Computed values

Crystal & Symmetry & Case & Functional & Result \\
\hline
BIn3P3Sb & Amm2 & - & AM05 & hole conductivity effective mass (directional harmonic mean) 0.080 m0 \\
AlCoSi & P2_1/m & - & DFT-LDA & volume 13.0 Å3/atom \\
Cr3ReFe2Al2 & Fmmm & - & SevenNet-0 (machine-learned potential) & compression modulus 169 GPa \\
BaLiSScSe2 & Cmcm & +2% equibiaxial strain in (100), other strain components zero & PET-MAD-S 1.6 (machine-learned potential) & strain energy 6.899 meV per atom; avg. in-plane stress (+ = tension) 2.251 GPa \\